Simulation summary

Formula, Symmetry, System, Theory, Remark, Result
AsSe₂, C2, "Sb_Se, site 4c at 0.03 0.28 0.93, in the growth that favours it most", r2SCAN+rVV10 with HSE06 band edges, -, defect formation energy E^f for a mid-gap Fermi level 1.16 eV
BiSbTe₃, R3m, "Pb_Bi, in the growth that favours it most", r2SCAN+rVV10 with HSE06 band edges, -, defect formation energy E^f for a mid-gap Fermi level -0.01 eV
BaAl₄S₇, Pmn2₁, Alᵢ, r2SCAN with HSE06 band edges, further charges may be stable, transition level ε(+3/+2) measured from the VBM 1.18 eV; transition level ε(+3/+2) measured down from the CBM 2.98 eV; transition level ε(+2/+1) measured from the VBM 2.19 eV; transition level ε(+2/+1) measured down from the CBM 1.96 eV
C₃₂H₂₈CaO₁₄PbS₄, C2/m, -, r2SCAN+rVV10, -, monolayer electron affinity 4.45 eV; out-of-plane distance between a layer's outermost nuclei 14.50 Å; interlayer distance in the bulk crystal 11.68 Å; shortest interlayer contact 2.20 Å
monoclinic GaAlO₃, -, "v_Ga (q = 0), Ga-rich", r²SCAN, -, formation energy before geometry optimization 10.31 eV; change in total magnetization 3 Bohr magnetons
(101̄0) delta′-niobium mononitride surface, -, Nb termination above 2 N, r²SCAN, -, γ_surf 2.47 J m⁻²
(100) Gd₂CoGe₂ surface, C2/m, a half layer of Gd₂Ge₂ termination above Ge, r²SCAN, -, azimuthally averaged tensile surface stress 0.6 N/m
Mo0.85Hf0.15Se2, R3m, random alloy, r2SCAN+rVV10, -, average volume per atom 21.1 Å3/atom
zinc(II) oxide, -, nearest-neighbor N_O–S_O pair, PBE0, N_O–S_O can rearrange into a lower defect; the host may rearrange around N_O(+3), E_bind for (N_O–S_O) (q = +3) formed from N_O (q = +3) + S_O (q = 0) (isolated defects minus complex) 0.70 eV
tungsten dioxydichloride, Pmc2₁, Se_Cl, DD-RSH-CAM, further charges may be stable, transition level ε(0/-1) measured from the VBM 3.48 eV; transition level ε(0/-1) measured down from the CBM 1.16 eV
polar orthorhombic zirconium oxide, -, Cuᵢ, r2SCAN with HSE06 band edges, further charges may be stable, "zero-phonon transition energy for electron capture by the q = +2 defect 3.47 eV; relaxation energy E_rel (electron capture, initial charge +2) 1.12 eV; luminescence band maximum for radiative capture of an electron by the defect with charge +2 2.35 eV; PL FWHM (300 K, electron capture, initial charge +2) 0.69 eV"
Sr₃Ga₂O₆, I4/mmm, "La_Sr, site 2a at 0 0 0", HSE, -, transition level ε(+1/0) measured from the VBM 2.83 eV; transition level ε(+1/0) measured down from the CBM 0.02 eV